Computed values

In-Ga-O in the amorphous phase (In:Ga at. ratio 1:2), O vacancy holding two H (charge +1; as two H on metals; the missing O was bonded to 1 In and 2 Ga; nearest metals Ga at 1.8 Å, In at 2.4 Å, In at 3.1 Å, Ga at 3.3 Å and Ga at 3.4 Å); HSE06 on r²SCAN geometries (remark: not checked against measurements; a learned potential made the glass; this form is never the stable one in HSE06); In, Ga and H hyperfine-induced ESR width (SD of the full spectrum about its centre): 19.8 mT; second-moment width √M2 of the full In, Ga and H ESR hyperfine envelope omitting the nucleus with the largest share of M2: 14.5 mT; fractional spin participation ratio in a supercell of approximately 180 atoms: 0.015
3-layer stack of MoSi2N4 in AbBcBbA CaAbAaC AcCbCcA stacking, sites lettered from the bottom, anions in capitals; rev-vdW-DF2 with spin-orbit coupling (remark: not checked against measurements); wavefunction weight on layer 2 from the bottom at the conduction band edge Ec: 0.00 %; wavefunction weight on layer 3 from the bottom at the conduction band edge Ec: 0.00 %
bare (110) face of tungsten, reaction butanal → C4H7O* + H* (by C-H scission), 1.13 nm² cell, gas at 10 Pa; transition-state theory on rev-vdW-DF2//r²SCAN+rVV10 (remark: this method missed its lab check on sticking probabilities); Arrhenius activation energy of the reaction from the adsorbed state at 250 °C: 0.24 eV; lg(k/s⁻¹) for the reaction starting from the adsorbed state, 250 °C: 10.9; log10 of the backward rate constant (s⁻¹) at 250 °C: 6.9; log10 of the reaction probability per surface collision at 250 °C: 0.0
cubic Ni in Fm-3m, no. 225, foreign Ag atom on the (111) crystal face, unreconstructed, with the B step (close-packed, with a triangular microfacet), on the vicinal (332) surface with terraces 11.3 Å wide, one Ag per 7.3 Å of step, with Ag in place of a top-layer Ni atom at the step's foot; DFT-PBEsol (remark: converged only to about 0.04 eV); WF shift vs. the pristine surface: -0.01 eV
cubic Al2 Pt1 in Fm-3m, no. 225, fluorite-type structure, in shear on (001) along [100], other stresses relaxed; DFT-r2SCAN (remark: not checked against measurements; approximate; only a few wavevectors were tested); critical true stress σc (phonon instability occurs first): 3.29 GPa; engineering shear strain at the onset of instability: 8.8 %
the gas-phase ligand exchange SiHCl3 + Zn(C2H5)2 → SiHCl2CH2CH3 + Zn(C2H5)Cl; ωB97M-V//ωB97X-D3(BJ) (remark: not checked against measurements); enthalpy of activation at 298 K (singlet pathway, from separated reactants): 66.5 kJ/mol
bond scission in adsorbed CH₃CH₂CH yielding CH₃CH₂C* + H* on the Ni/Si termination of NiSi(010) (Miller indices for b < a < c); RPBE//rev-vdW-DF2 (remark: not checked against measurements); reaction energy for separately adsorbed reactants and products: 0.27 eV
Ba-doped monoclinic ZrO₂ (P21/c) with Ba on 3.12% of cation sites and charge-compensating vacancies on 1.56% of O sites, clamped to the polar phase's (111) plane at +1% biaxial strain, in its own lowest orientation, one quasi-random Zr31BaO63 cell; HSE06 on r²SCAN+rVV10 geometries (remark: not checked against measurements); HOMO offset relative to the polar Pca2_1 film, with levels aligned at the anions: -0.06 eV; E_CBM − E_CBM(polar Pca21 film), aligned at the anions: -0.03 eV
adsorbate-free Ir (111) facet, C atom (in C6H14NSi; bonded to H, N and 2 C; one of 2 alike) of reacted SiH3(NiPr2) (split into C6H14NSi (on Ir) and 3 × H (on Ir)), coverage 0.98 per nm²; RPBE ΔSCF on r²SCAN+rVV10 geometries (remark: its lab check passed, but had no case like this; other products may be lower; the hole is probably overscreened in this small cell; a charge-transfer final state, so the main line may lie higher); C 1s XPS peak position on a Fermi-referenced binding-energy scale calibrated with one measured line: 285.89 eV
gas-phase dissociative electron attachment e⁻ + NMe2Pr → (CH3)2NCH2CH2⁻ + CH3, parent molecule: N,N-dimethylpropylamine; CCSD(T)//ωB97X-D3(BJ) (remark: not checked against measurements); Eth (thermochemical, 0 K): 3.51 eV
BF₃ on the (0001) surface of ruthenium; rev-vdW-DF2 (remark: this method missed its lab check on binding energies); adsorption free energy in the harmonic approximation at 200 °C and 10 Pa: 0.83 eV; adsorption free energy in the harmonic approximation at 300 °C and 10 Pa: 1.03 eV; adsorption free energy in the harmonic approximation at 400 °C and 10 Pa: 1.23 eV
zinc-blende GaP in F-43m, no. 216, oxygen replacing phosphorus, charge -1, no free-carrier scattering; r²SCAN + T-matrix and Boltzmann transport (remark: this method missed its lab check on dopants that give free carriers; the defect's scattering is probably a little low); defect concentration giving ΔκL/κL,0 = −10% at room temperature: 2.7e+18 per cm³; defect concentration giving ΔκL/κL,0 = −50% at room temperature: 4.6e+19 per cm³